Simulation summary

Within DFT-r2SCAN, SrAg2Sn2Te4 (R-3m, no. 166) is found to have a magnetic moment per atom of 0.00 μ_B/atom.